Relaxed structures from a DFT study of interstitial Mo in MgZn7Se8 (F-43m)

They can include metastable forms and reference structures, such as a clean host or a free molecule. Learned potentials proposed many of the starting structures, and made any amorphous part.

A periodic cell (Mg4MoSe32Zn28, charge +4, net moment 2 μB), relaxed in r2SCAN with forces of up to 0.16 eV/Å left:
65
Lattice="0 11.4043 0 -11.4043 0 0 0 0 11.4043" pbc="T T T"
Zn -5.71 0.018 0.015
Mg -0.004 0.005 0.024
Zn -0.012 5.721 0.012
Se -4.247 1.422 1.392
Se -1.407 4.259 1.39
Se -10.007 7.178 1.392
Se -7.165 10.018 1.394
Se -9.948 1.482 1.479
Se -7.131 4.284 1.5
Se -4.305 7.109 1.546
Se -1.482 9.944 1.475
Zn -8.555 0.022 2.843
Zn -2.873 0.005 2.839
Zn -0.008 2.873 2.843
Zn -0.027 8.55 2.842
Zn -5.699 2.596 2.866
Zn -8.822 5.723 2.853
Mo -5.738 5.684 2.939
Zn -2.615 5.679 2.871
Zn -5.73 8.81 2.862
Se -1.41 1.413 4.233
Se -10.017 10.018 4.23
Se -7.204 1.45 4.281
Se -9.969 4.218 4.273
Se -4.285 4.286 4.29
Se -7.137 7.146 4.283
Se -1.452 7.198 4.272
Se -4.217 9.974 4.267
Mg -5.702 0.011 5.7
Zn -0.018 0.008 5.722
Zn -8.592 2.832 5.742
Mg -0.003 5.714 5.699
Zn -2.838 8.586 5.734
Zn -2.57 2.57 5.967
Zn -5.725 5.716 5.995
Zn -8.863 8.86 5.968
Se -10 1.427 7.141
Se -1.431 9.996 7.137
Se -4.26 1.444 7.183
Se -7.174 4.25 7.172
Se -1.441 4.267 7.175
Se -9.977 7.159 7.182
Se -4.255 7.176 7.163
Se -7.157 9.983 7.173
Zn -2.87 5.69 8.548
Zn -8.581 0.014 8.567
Zn -2.84 0.004 8.573
Zn -0.013 2.839 8.573
Zn -5.684 2.867 8.558
Zn -8.565 5.731 8.564
Zn -5.732 8.569 8.557
Zn -0.02 8.579 8.564
Se -4.206 4.216 9.925
Se -7.204 7.212 9.922
Se -9.969 9.968 9.941
Se -7.1 1.429 9.96
Se -1.448 1.448 9.95
Se -10.001 4.318 9.967
Se -1.425 7.101 9.955
Se -4.318 10.004 9.968
Zn -8.806 2.614 11.134
Zn -2.598 8.819 11.112
Mg -5.701 5.718 11.178
Zn -2.822 2.831 11.37
Zn -8.586 8.594 11.371

A periodic cell (Mg4MoSe32Zn28, charge +2, net moment 2 μB), relaxed in r2SCAN:
65
Lattice="0 11.4043 0 -11.4043 0 0 0 0 11.4043" pbc="T T T"
Zn -8.599 2.831 0.028
Mg -5.71 5.714 0.031
Zn -2.857 8.584 -0.001
Se -4.171 1.352 1.32
Se -10.067 7.252 1.32
Se -1.438 4.302 1.441
Se -4.241 7.174 1.446
Se -7.123 9.984 1.448
Se -9.975 1.45 1.462
Se -1.467 9.958 1.462
Se -7.179 4.24 1.565
Zn -5.516 2.668 2.693
Zn -8.737 5.916 2.689
Zn -0.04 2.824 2.811
Zn -2.875 5.742 2.833
Zn -5.678 8.538 2.826
Zn -8.599 11.39 2.812
Zn -0.047 8.592 2.876
Zn -2.832 11.375 2.879
Se -7.135 1.506 4.193
Se -9.918 4.297 4.182
Se -1.472 7.155 4.245
Se -4.271 9.947 4.242
Se -1.447 1.458 4.284
Mo -7.182 4.241 4.31
Se -4.369 4.272 4.275
Se -7.146 7.057 4.284
Se -9.971 9.984 4.284
Mg -5.699 0.011 5.719
Mg -0.007 5.723 5.719
Zn -2.827 8.598 5.682
Zn -0.035 11.397 5.68
Zn -2.877 2.833 5.751
Zn -8.597 8.553 5.751
Zn -8.661 2.778 5.895
Zn -5.59 5.822 5.915
Se -1.431 10.003 7.126
Se -10.034 1.385 7.18
Se -4.255 1.454 7.183
Se -7.107 4.318 7.178
Se -1.475 4.256 7.152
Se -9.973 7.171 7.183
Se -4.201 7.218 7.194
Se -7.169 9.951 7.152
Zn -2.851 0 8.572
Zn -5.662 2.819 8.604
Zn -0.027 2.885 8.575
Zn -2.829 5.703 8.592
Zn -8.605 5.766 8.602
Zn -5.722 8.588 8.584
Zn -0.029 8.58 8.563
Zn -8.532 11.397 8.584
Se -1.455 1.474 9.931
Se -9.952 9.966 9.93
Se -7.137 1.45 10.007
Se -9.976 4.286 9.998
Se -4.255 4.265 9.964
Se -7.159 7.171 9.964
Se -1.438 7.155 9.984
Se -4.281 9.989 9.976
Zn -2.806 2.891 11.364
Zn -0.044 5.703 11.374
Zn -8.53 8.621 11.366
Zn -5.724 11.374 11.38
Mg -0.021 11.402 11.388

A periodic cell (Mg4MoSe32Zn28), relaxed in r2SCAN:
65
Lattice="0 11.4043 0 -11.4043 0 0 0 0 11.4043" pbc="T T T"
Zn -8.601 2.831 0.001
Mg -5.682 5.691 0.019
Zn -0.013 5.693 0.013
Se -10.005 1.39 1.41
Se -7.189 4.242 1.443
Se -9.976 7.141 1.412
Se -4.234 7.194 1.449
Se -7.135 9.983 1.403
Se -1.402 9.996 1.401
Se -4.346 1.456 1.455
Mo -1.467 1.461 1.462
Se -1.465 4.342 1.464
Zn -8.55 5.726 2.823
Zn -11.385 8.591 2.834
Zn -5.728 8.553 2.822
Zn -8.589 11.379 2.835
Zn -11.36 2.937 2.946
Zn -5.739 2.89 2.878
Zn -2.891 5.735 2.89
Zn -2.938 11.35 2.93
Se -7.191 1.452 4.231
Se -1.45 7.193 4.233
Se -1.459 1.456 4.341
Se -9.898 4.261 4.258
Se -4.304 4.301 4.302
Se -7.122 7.126 4.257
Se -4.261 9.905 4.26
Se -9.974 9.975 4.294
Zn -11.401 0.016 5.691
Mg -5.685 0.032 5.684
Zn -8.55 2.826 5.727
Zn -2.88 2.891 5.736
Zn -5.725 5.717 5.723
Mg -0.02 5.691 5.682
Zn -8.54 8.533 5.697
Zn -2.823 8.553 5.726
Se -9.982 1.424 7.14
Se -7.129 4.265 7.13
Se -9.93 7.121 7.129
Se -4.258 7.125 7.12
Se -7.122 9.937 7.12
Se -1.406 9.983 7.134
Se -4.23 1.452 7.19
Se -1.444 4.24 7.187
Zn -8.508 0.002 8.503
Zn -5.726 2.825 8.55
Zn -2.822 5.726 8.547
Zn -11.393 8.51 8.511
Zn -5.698 8.533 8.536
Zn -0.002 2.831 8.601
Zn -8.559 5.675 8.558
Zn -2.835 11.378 8.589
Se -9.826 9.838 9.825
Se -4.257 4.263 9.896
Se -7.129 7.119 9.928
Se -7.145 1.424 9.977
Se -1.409 1.389 10.004
Se -9.991 4.281 9.991
Se -1.413 7.141 9.976
Se -4.296 9.974 9.972
Mg -11.247 11.244 11.248
Zn -5.695 0.017 11.394
Zn -2.947 2.937 11.355
Zn -8.511 8.508 11.392
Zn -2.834 8.59 11.383

A periodic cell (Mg4MoSe32Zn28, charge +6), relaxed in r2SCAN with forces of up to 0.13 eV/Å left:
65
Lattice="0 11.4043 0 -11.4043 0 0 0 0 11.4043" pbc="T T T"
Se -9.895 1.423 1.406
Se -7.179 4.289 1.409
Se -9.957 7.147 1.435
Se -4.277 7.209 1.406
Se -1.415 9.927 1.409
Se -7.141 9.963 1.441
Se -4.214 1.485 1.484
Se -1.507 4.192 1.505
Zn -8.548 5.721 2.831
Zn -5.736 8.542 2.845
Zn -11.386 8.556 2.828
Zn -8.559 11.369 2.846
Zn -11.044 2.824 2.875
Zn -6.063 2.835 2.858
Mo -2.852 2.846 2.85
Zn -2.88 6.057 2.878
Zn -2.865 11.041 2.864
Se -1.486 1.486 4.215
Se -4.216 4.215 4.215
Se -9.965 9.955 4.248
Se -7.216 1.409 4.293
Se -9.896 4.293 4.277
Se -7.152 7.143 4.251
Se -1.41 7.21 4.276
Se -4.297 9.888 4.293
Zn -8.56 2.855 5.736
Mg -11.361 5.746 5.724
Zn -2.85 8.544 5.735
Zn -8.558 8.552 5.733
Mg -5.742 11.365 5.739
Zn -6.028 6.03 6.024
Zn -11.077 11.081 6.022
Zn -2.863 2.837 6.061
Se -9.964 1.449 7.148
Se -7.143 4.26 7.142
Se -4.254 7.142 7.148
Se -1.444 9.963 7.139
Se -4.296 1.409 7.214
Se -1.413 4.29 7.176
Se -9.932 7.174 7.172
Se -7.176 9.93 7.174
Zn -11.385 2.868 8.543
Zn -2.835 5.722 8.544
Zn -11.374 8.556 8.547
Zn -5.737 2.855 8.559
Zn -8.553 5.732 8.55
Zn -5.734 8.552 8.552
Zn -8.556 11.372 8.552
Zn -2.85 11.369 8.556
Se -1.41 1.423 9.892
Se -4.279 4.293 9.894
Se -7.176 7.177 9.929
Se -9.931 9.931 9.929
Se -7.15 1.448 9.96
Se -9.958 4.264 9.954
Se -1.438 7.149 9.951
Se -4.254 9.957 9.962
Zn -2.878 2.824 11.045
Zn -11.071 6.038 11.065
Zn -6.024 11.083 11.077
Zn -8.548 2.868 11.378
Mg -5.727 5.747 11.357
Zn -8.553 8.555 11.375
Zn -2.834 8.556 11.378
Mg -11.36 11.38 11.358

A periodic cell (Mg4MoSe32Zn28, charge +1, net moment 1 μB), relaxed in r2SCAN with forces of up to 0.15 eV/Å left:
65
Lattice="0 11.4043 0 -11.4043 0 0 0 0 11.4043" pbc="T T T"
Mg -5.718 5.707 0.047
Zn -8.589 2.849 0.061
Se -4.19 1.361 1.33
Se -10.051 7.227 1.328
Se -1.43 4.299 1.437
Se -1.468 9.949 1.442
Se -7.13 9.994 1.446
Se -9.979 1.448 1.466
Se -4.249 7.173 1.464
Se -7.169 4.247 1.568
Zn -8.588 0.012 2.844
Zn -5.51 2.685 2.759
Zn -0.021 2.837 2.837
Zn -2.866 5.735 2.845
Zn -8.726 5.912 2.761
Zn -5.692 8.55 2.844
Zn -0.033 8.589 2.856
Zn -2.828 11.379 2.861
Se -7.128 1.476 4.203
Se -9.956 4.297 4.195
Se -1.463 7.173 4.24
Se -4.255 9.956 4.238
Se -1.44 1.439 4.28
Se -4.287 4.249 4.259
Mo -7.164 4.26 4.308
Se -7.176 7.143 4.263
Se -9.984 9.987 4.281
Mg -5.694 0.016 5.709
Zn -2.865 2.827 5.737
Mg -0.004 5.728 5.712
Zn -8.596 8.563 5.74
Zn -2.839 8.587 5.682
Zn -0.033 11.395 5.682
Zn -8.65 2.789 5.843
Zn -5.639 5.792 5.814
Se -4.243 7.182 7.149
Se -1.436 9.995 7.131
Se -10.023 1.395 7.161
Se -4.248 1.455 7.187
Se -7.122 4.296 7.208
Se -1.47 4.256 7.158
Se -9.967 7.175 7.188
Se -7.17 9.962 7.155
Zn -8.53 0.011 8.58
Zn -5.67 2.831 8.6
Zn -0.015 2.883 8.572
Zn -8.588 5.749 8.595
Zn -2.861 5.7 8.571
Zn -5.729 8.571 8.562
Zn -0.027 8.574 8.568
Zn -2.856 11.402 8.576
Se -1.454 1.474 9.932
Se -9.947 9.968 9.928
Se -7.139 1.457 10.016
Se -9.974 4.285 10.003
Se -4.255 4.264 9.973
Se -1.453 7.145 9.974
Se -7.157 7.17 9.968
Se -4.291 9.977 9.969
Mg -0.014 0.002 11.387
Zn -2.811 2.888 11.376
Zn -0.042 5.702 11.375
Zn -8.53 8.614 11.374
Zn -2.877 8.565 11.403
Zn -5.728 11.377 11.382

A periodic cell (Mg4MoSe32Zn28, charge +3, net moment 3 μB), relaxed in r2SCAN:
65
Lattice="0 11.4043 0 -11.4043 0 0 0 0 11.4043" pbc="T T T"
Mg -5.691 5.731 0.005
Se -4.176 1.342 1.324
Se -10.08 7.248 1.328
Se -1.43 4.295 1.447
Se -4.243 7.182 1.44
Se -7.13 9.992 1.448
Se -9.963 1.461 1.459
Se -1.466 9.959 1.461
Se -7.17 4.252 1.561
Zn -5.495 2.671 2.683
Zn -8.74 5.937 2.685
Zn -0.04 2.808 2.809
Zn -2.857 5.763 2.808
Zn -5.659 8.569 2.809
Zn -8.611 11.386 2.808
Zn -0.057 8.598 2.88
Zn -2.825 11.369 2.879
Se -7.171 1.567 4.243
Se -9.856 4.257 4.239
Se -1.473 7.153 4.247
Se -4.269 9.953 4.246
Se -1.437 1.453 4.287
Mo -7.142 4.282 4.27
Se -4.368 4.286 4.281
Se -7.135 7.062 4.288
Se -9.97 9.989 4.282
Mg -5.689 0.013 5.722
Mg -0.005 5.735 5.724
Zn -2.822 8.602 5.683
Zn -0.05 11.37 5.689
Zn -2.849 2.808 5.77
Zn -8.612 8.59 5.772
Zn -8.739 2.687 5.936
Zn -5.532 5.891 5.896
Se -7.13 4.296 7.052
Se -1.469 4.258 7.146
Se -1.439 9.993 7.14
Se -10.091 1.335 7.239
Se -4.246 1.446 7.179
Se -9.97 7.18 7.177
Se -4.185 7.238 7.222
Se -7.163 9.961 7.151
Zn -5.657 2.808 8.578
Zn -0.057 2.887 8.598
Zn -2.818 5.696 8.595
Zn -8.612 5.768 8.586
Zn -5.729 8.601 8.594
Zn -0.03 8.575 8.573
Zn -8.54 11.37 8.599
Zn -2.853 11.396 8.586
Se -1.472 1.471 9.949
Se -4.266 4.26 9.943
Se -7.164 7.16 9.948
Se -9.957 9.952 9.947
Se -7.136 1.455 9.983
Se -9.968 4.286 9.986
Se -1.435 7.147 9.986
Se -4.287 9.989 9.986
Mg -0.021 -0.001 11.391
Zn -8.611 2.808 11.39
Zn -2.82 2.894 11.367
Zn -0.045 5.698 11.37
Zn -8.533 8.606 11.367
Zn -2.848 8.586 11.397
Zn -5.732 11.377 11.373

A periodic cell (Mg4MoSe32Zn28, charge +5, net moment 1 μB), relaxed in r2SCAN with forces of up to 0.10 eV/Å left:
65
Lattice="0 11.4043 0 -11.4043 0 0 0 0 11.4043" pbc="T T T"
Se -9.904 1.432 1.417
Se -7.175 4.282 1.418
Se -9.956 7.149 1.44
Se -4.27 7.201 1.417
Se -1.419 9.93 1.417
Se -7.143 9.963 1.442
Se -4.245 1.456 1.453
Se -1.484 4.218 1.488
Zn -8.549 5.705 2.829
Zn -5.72 8.543 2.838
Zn -11.4 8.556 2.827
Zn -8.563 11.385 2.839
Zn -11.112 2.829 2.869
Zn -6.013 2.836 2.86
Mo -2.867 2.835 2.856
Zn -2.873 5.994 2.869
Zn -2.865 11.091 2.861
Se -1.469 1.461 4.241
Se -4.239 4.232 4.24
Se -7.15 7.144 4.247
Se -9.963 9.956 4.246
Se -7.213 1.41 4.282
Se -9.905 4.287 4.265
Se -1.415 7.202 4.264
Se -4.293 9.893 4.283
Zn -8.56 2.858 5.712
Mg -11.363 5.743 5.713
Zn -2.845 8.546 5.711
Zn -8.556 8.552 5.728
Mg -5.736 11.371 5.726
Zn -2.865 2.837 6.011
Zn -6.016 6.023 6.016
Zn -11.084 11.09 6.015
Se -9.96 1.453 7.149
Se -7.144 4.26 7.142
Se -4.249 7.146 7.15
Se -1.443 9.962 7.141
Se -4.288 1.415 7.204
Se -1.419 4.283 7.168
Se -9.932 7.175 7.17
Se -7.173 9.934 7.17
Zn -11.397 2.868 8.549
Zn -8.55 5.732 8.549
Zn -2.835 5.71 8.549
Zn -11.375 8.557 8.548
Zn -5.722 2.858 8.558
Zn -5.73 8.554 8.552
Zn -8.554 11.377 8.551
Zn -2.846 11.383 8.558
Se -1.419 1.432 9.91
Se -4.271 4.283 9.911
Se -7.171 7.176 9.93
Se -9.931 9.935 9.93
Se -7.149 1.452 9.957
Se -9.955 4.264 9.953
Se -1.438 7.151 9.952
Se -4.25 9.957 9.958
Zn -2.873 2.829 11.114
Zn -11.081 6.026 11.078
Zn -6.018 11.089 11.081
Zn -8.55 2.868 11.397
Mg -5.724 5.744 11.371
Zn -8.551 8.556 11.377
Zn -2.834 8.555 11.396
Mg -11.363 11.383 11.371

A periodic cell (Mg4MoSe32Zn28, charge +1, net moment 1 μB), relaxed in r2SCAN with forces of up to 0.13 eV/Å left:
65
Lattice="0 11.4043 0 -11.4043 0 0 0 0 11.4043" pbc="T T T"
Zn -2.893 2.838 0.004
Mg -11.279 0.176 0.137
Zn -2.989 8.52 0.076
Se -4.328 1.432 1.393
Se -7.146 4.294 1.432
Se -1.439 4.277 1.381
Se -10.021 7.126 1.405
Se -7.183 9.986 1.387
Se -1.428 10.013 1.397
Se -9.84 1.571 1.532
Se -4.282 7.133 1.467
Zn -2.891 0.041 2.806
Zn -5.732 2.872 2.829
Zn -8.575 5.709 2.821
Zn -2.852 5.672 2.83
Zn -5.738 8.581 2.818
Zn -0.013 8.558 2.821
Zn -8.529 0.009 2.884
Zn -0.024 2.883 2.854
Se -1.444 1.425 4.247
Se -7.147 1.478 4.248
Se -9.955 4.263 4.22
Se -4.29 4.283 4.247
Se -7.13 7.135 4.221
Se -1.488 7.176 4.197
Se -10.016 10 4.248
Se -4.243 9.95 4.198
Mg -0.045 5.693 5.645
Zn -8.542 8.583 5.606
Zn -0.034 0.001 5.707
Zn -8.58 2.856 5.669
Zn -2.844 2.881 5.653
Zn -5.738 5.691 5.661
Zn -2.904 8.517 5.674
Mg -5.718 11.379 5.678
Se -9.853 7.08 7.027
Se -10.016 1.444 7.086
Se -4.288 1.514 7.091
Se -1.478 4.249 7.143
Se -7.142 4.266 7.094
Se -4.334 7.121 7.089
Se -1.44 9.916 7.132
Se -7.23 9.966 7.134
Zn -11.3 8.363 8.329
Zn -8.635 0.026 8.519
Zn -3.03 0.13 8.504
Zn -5.742 2.866 8.537
Zn -0.011 2.85 8.515
Zn -8.544 5.662 8.538
Zn -2.901 5.711 8.495
Zn -5.798 8.516 8.476
Se -7.178 1.437 9.942
Se -4.247 4.237 9.914
Se -10.007 4.286 9.949
Se -7.233 7.182 9.925
Se -1.431 7.165 9.884
Se -10.103 9.951 9.903
Se -4.395 9.956 9.931
Mo -1.508 9.972 9.914
Se -1.428 1.437 9.975
Mg -5.72 5.726 11.337
Zn -5.767 0.031 11.39
Zn -8.529 2.92 11.377
Zn -0.023 5.724 11.372
Zn -8.643 8.557 11.391

A periodic cell (Mg4MoSe32Zn28, charge +2, net moment 2 μB), relaxed in r2SCAN with forces of up to 0.14 eV/Å left:
65
Lattice="0 11.4043 0 -11.4043 0 0 0 0 11.4043" pbc="T T T"
Mg -5.696 5.635 0.021
Se -4.289 1.381 1.402
Se -7.199 4.172 1.438
Se -1.425 4.215 1.415
Se -9.935 7.103 1.397
Se -7.219 9.912 1.441
Se -1.446 9.962 1.396
Se -9.976 1.275 1.456
Se -4.252 7.14 1.456
Mo -10.016 9.875 1.476
Zn -5.665 2.852 2.815
Zn -2.886 5.63 2.821
Zn -0.053 2.766 2.867
Zn -8.513 5.62 2.89
Zn -5.725 8.468 2.886
Zn -2.892 11.389 2.87
Zn -8.391 0.107 3.034
Zn -0.182 8.425 2.955
Se -9.963 4.17 4.207
Se -4.258 9.893 4.224
Se -1.46 1.371 4.283
Se -7.07 1.523 4.315
Se -4.286 4.253 4.269
Se -7.136 7.064 4.293
Se -1.526 7.072 4.281
Se -9.927 9.964 4.257
Zn -8.594 2.824 5.734
Zn -2.884 2.821 5.701
Mg -11.372 5.661 5.694
Zn -5.705 5.651 5.724
Zn -8.514 8.467 5.737
Zn -2.88 8.532 5.726
Mg -5.7 11.335 5.719
Zn -0.048 11.383 5.713
Se -9.999 1.367 7.136
Se -4.279 1.433 7.135
Se -7.15 4.233 7.115
Se -1.48 4.241 7.107
Se -4.283 7.098 7.111
Se -1.428 9.942 7.142
Se -9.964 7.15 7.185
Se -7.199 9.917 7.184
Zn -5.722 2.816 8.532
Zn -0.007 2.884 8.479
Zn -8.589 5.619 8.52
Zn -2.881 5.651 8.523
Zn -5.668 8.548 8.51
Zn -2.915 11.373 8.51
Zn -0.054 8.492 8.587
Zn -8.564 11.382 8.587
Se -1.566 1.551 9.798
Se -7.068 7.035 9.828
Se -4.278 4.219 9.915
Se -7.134 1.384 9.97
Se -9.993 4.226 9.989
Se -1.459 7.067 9.976
Se -4.293 9.953 9.982
Se -9.966 9.891 10.078
Mg -0.223 0.127 11.218
Zn -8.388 8.303 11.254
Zn -8.565 2.766 11.377
Zn -2.903 2.849 11.375
Zn -0.046 5.647 11.375
Zn -2.879 8.49 11.361
Zn -5.735 11.376 11.388

A periodic cell (Mg4MoSe32Zn28, charge +1, net moment 1 μB), relaxed in r2SCAN with forces of up to 0.14 eV/Å left:
65
Lattice="0 11.4043 0 -11.4043 0 0 0 0 11.4043" pbc="T T T"
Mg -0.024 0.008 0.032
Zn -0.055 5.683 0.01
Zn -8.635 8.591 0.005
Mo -4.265 4.219 1.448
Se -7.151 4.306 1.407
Se -10.01 7.117 1.411
Se -7.146 9.949 1.427
Se -1.488 9.902 1.438
Se -4.284 1.329 1.452
Se -9.947 1.488 1.452
Se -1.485 4.28 1.494
Se -4.258 7.027 1.466
Zn -11.372 8.589 2.823
Zn -8.579 11.396 2.826
Zn -5.827 2.74 2.892
Zn -0.022 2.82 2.888
Zn -8.571 5.737 2.852
Zn -5.745 8.488 2.854
Zn -2.82 11.338 2.89
Zn -2.677 5.825 3.046
Se -9.952 4.25 4.223
Se -4.272 9.902 4.226
Se -7.219 1.444 4.272
Se -1.426 1.385 4.29
Se -4.233 4.298 4.255
Se -7.166 7.126 4.296
Se -1.379 7.276 4.332
Se -9.984 10.003 4.269
Mg -5.685 0.007 5.687
Zn -2.837 2.813 5.696
Zn -8.592 2.878 5.722
Mg -11.395 5.686 5.722
Zn -5.731 5.705 5.686
Zn -8.587 8.577 5.711
Zn -0.003 11.387 5.731
Zn -2.892 8.583 5.751
Se -9.997 1.443 7.126
Se -7.142 4.284 7.129
Se -4.302 7.121 7.125
Se -7.184 9.988 7.126
Se -1.45 9.991 7.141
Se -4.257 1.474 7.175
Se -1.495 4.251 7.161
Se -9.981 7.19 7.156
Zn -8.587 0.003 8.539
Zn -0.002 2.883 8.529
Zn -8.603 5.714 8.52
Zn -5.727 8.594 8.497
Zn -5.754 2.836 8.565
Zn -2.864 5.723 8.561
Zn -0.025 8.574 8.561
Zn -2.884 11.381 8.553
Se -7.281 7.287 9.846
Se -1.438 1.438 9.899
Se -9.992 9.986 9.941
Se -7.148 1.407 9.977
Se -9.999 4.29 9.977
Se -4.32 4.294 9.973
Se -1.428 7.116 9.969
Se -4.295 9.948 9.98
Mg -5.887 5.845 11.239
Zn -2.871 2.687 11.277
Zn -8.557 2.853 11.367
Zn -2.873 8.484 11.386
Zn -5.748 11.361 11.381

A periodic cell (Mg4MoSe32Zn28), relaxed in r2SCAN:
65
Lattice="0 11.4043 0 -11.4043 0 0 0 0 11.4043" pbc="T T T"
Zn -8.559 2.815 0.009
Zn -2.868 2.809 0.008
Zn -11.382 5.655 0.005
Mg -0.011 11.351 0.001
Se -9.944 1.413 1.449
Se -4.315 1.423 1.436
Se -7.161 4.211 1.449
Se -1.413 4.234 1.412
Se -9.979 7.094 1.422
Se -4.205 7.085 1.438
Se -7.175 9.949 1.408
Mo -4.291 9.918 1.45
Se -1.441 9.88 1.469
Zn -11.385 2.823 2.826
Zn -8.571 5.652 2.826
Zn -2.79 0.076 2.924
Zn -5.737 2.818 2.875
Zn -2.823 5.654 2.859
Zn -5.798 8.431 2.915
Zn -0.014 8.485 2.877
Zn -8.554 11.372 2.857
Se -9.94 4.201 4.234
Se -7.181 1.426 4.257
Se -1.383 1.43 4.301
Se -4.278 4.239 4.272
Se -7.153 7.049 4.295
Se -1.448 7.095 4.266
Se -9.983 9.938 4.276
Se -4.232 9.918 4.275
Zn -8.568 2.816 5.713
Zn -2.87 2.818 5.708
Mg -11.39 5.642 5.712
Zn -5.681 5.651 5.717
Zn -8.564 8.519 5.698
Zn -2.838 8.508 5.689
Zn -11.392 11.36 5.717
Mg -5.707 11.372 5.694
Se -9.989 1.4 7.134
Se -7.129 4.24 7.123
Se -9.937 7.12 7.149
Se -4.278 7.094 7.124
Se -7.167 9.903 7.15
Se -1.422 9.941 7.123
Se -4.238 1.413 7.16
Se -1.459 4.191 7.159
Zn -5.687 2.82 8.531
Zn -2.865 5.65 8.527
Zn -8.569 5.655 8.545
Zn -11.384 8.524 8.525
Zn -8.57 11.357 8.529
Zn -0.022 2.803 8.571
Zn -5.737 8.488 8.553
Zn -2.845 11.365 8.567
Se -7.156 1.417 9.932
Se -4.241 4.203 9.933
Se -7.179 7.101 9.938
Se -1.379 7.051 9.922
Se -9.946 9.909 9.932
Se -4.284 9.912 9.939
Se -1.473 1.418 9.964
Se -9.977 4.227 9.972
Zn -5.781 0.027 11.318
Zn -2.761 8.44 11.295
Mg -5.695 5.669 11.392
Zn -8.555 8.508 11.379

A periodic cell (Mg4MoSe32Zn28, charge +4, net moment 2 μB), relaxed in r2SCAN:
65
Lattice="0 11.4043 0 -11.4043 0 0 0 0 11.4043" pbc="T T T"
Zn -8.551 2.863 0.001
Zn -2.84 8.555 0.001
Se -9.913 1.437 1.421
Se -4.266 1.436 1.439
Se -7.175 4.28 1.417
Se -9.96 7.146 1.442
Se -4.265 7.193 1.422
Se -1.422 9.931 1.416
Se -7.143 9.963 1.441
Se -1.473 4.229 1.471
Zn -8.551 5.694 2.834
Zn -5.702 8.547 2.84
Zn -0.008 8.555 2.834
Zn -8.559 11.403 2.84
Zn -11.163 2.834 2.865
Zn -5.975 2.844 2.855
Mo -2.879 2.823 2.875
Zn -2.868 5.943 2.865
Zn -2.857 11.131 2.855
Se -7.146 7.145 4.246
Se -9.962 9.96 4.246
Se -7.201 1.421 4.279
Se -1.442 1.437 4.265
Se -9.914 4.278 4.263
Se -4.265 4.259 4.265
Se -1.424 7.192 4.263
Se -4.282 9.906 4.279
Zn -8.559 2.86 5.699
Mg -11.372 5.734 5.713
Zn -2.843 8.547 5.699
Zn -8.556 8.55 5.726
Mg -5.728 11.379 5.727
Zn -2.859 2.843 5.974
Zn -5.972 5.975 5.968
Zn -11.132 11.135 5.967
Se -9.962 1.453 7.141
Se -7.143 4.259 7.14
Se -4.249 7.144 7.142
Se -1.443 9.963 7.14
Se -4.282 1.421 7.2
Se -1.421 4.281 7.172
Se -9.935 7.171 7.169
Se -7.171 9.935 7.169
Zn -0.007 2.864 8.547
Zn -2.838 5.696 8.547
Zn -5.703 2.86 8.557
Zn -8.553 5.726 8.55
Zn -11.38 8.554 8.55
Zn -5.726 8.551 8.551
Zn -8.556 11.38 8.551
Zn -2.842 11.403 8.557
Se -1.423 1.436 9.911
Se -4.265 4.279 9.912
Se -7.171 7.173 9.932
Se -9.933 9.936 9.932
Se -7.145 1.452 9.958
Se -9.959 4.258 9.955
Se -1.444 7.148 9.954
Se -4.25 9.961 9.959
Zn -11.112 5.995 11.107
Zn -5.97 11.137 11.131
Zn -2.867 2.834 11.158
Mg -5.715 5.735 11.371
Zn -8.554 8.553 11.381
Mg -11.371 11.391 11.371

A periodic cell (Mg4MoSe32Zn28, charge +2, net moment 2 μB), relaxed in r2SCAN with forces of up to 0.14 eV/Å left:
65
Lattice="0 11.4043 0 -11.4043 0 0 0 0 11.4043" pbc="T T T"
Mg -5.724 5.72 0.027
Se -4.265 1.479 1.393
Se -7.188 4.217 1.445
Se -1.446 4.208 1.444
Se -9.989 7.128 1.411
Se -7.147 9.99 1.418
Se -1.405 9.976 1.403
Se -10.082 1.45 1.462
Mo -1.478 1.407 1.477
Se -4.224 7.168 1.46
Zn -8.513 5.75 2.814
Zn -5.729 8.539 2.823
Zn -5.737 2.899 2.892
Zn -2.896 5.703 2.896
Zn -11.364 8.547 2.877
Zn -8.59 11.36 2.871
Zn -11.262 3.027 3.047
Zn -2.954 11.252 2.951
Se -7.191 1.454 4.212
Se -1.46 7.169 4.222
Se -1.394 1.48 4.263
Se -9.841 4.347 4.317
Se -4.302 4.286 4.301
Se -7.112 7.136 4.263
Se -4.286 9.893 4.286
Se -9.973 9.957 4.298
Mg -5.699 0.045 5.698
Zn -8.536 2.826 5.737
Zn -2.894 2.899 5.735
Zn -5.726 5.721 5.723
Mg -0.028 5.72 5.724
Zn -8.524 8.532 5.715
Zn -2.824 8.538 5.727
Zn -11.373 11.361 5.719
Se -9.995 1.422 7.133
Se -7.122 4.262 7.12
Se -9.93 7.143 7.141
Se -4.265 7.136 7.11
Se -7.124 9.951 7.122
Se -1.42 9.991 7.145
Se -4.213 1.455 7.19
Se -1.446 4.216 7.186
Zn -8.495 0.018 8.489
Zn -5.738 2.826 8.534
Zn -8.531 5.703 8.529
Zn -2.816 5.75 8.51
Zn -11.395 8.509 8.517
Zn -5.716 8.533 8.523
Zn -11.375 2.855 8.586
Zn -2.873 11.36 8.588
Se -4.319 4.348 9.839
Se -9.809 9.848 9.808
Se -7.142 7.142 9.928
Se -7.136 1.421 9.991
Se -9.968 4.289 9.966
Se -1.414 7.129 9.987
Se -4.3 9.957 9.973
Se -1.463 1.449 10.081
Mg -11.23 11.191 11.23
Zn -3.048 3.027 11.26
Zn -8.587 2.856 11.373
Zn -11.387 5.684 11.384
Zn -8.518 8.508 11.393
Zn -2.88 8.546 11.364
Zn -5.722 11.362 11.371
